Computed values

According to r2SCAN meta-GGA, a (001)-oriented surface of Au4Nb [I4/mmm] (10.2 Å thick layer) has a work function of 5.0 eV.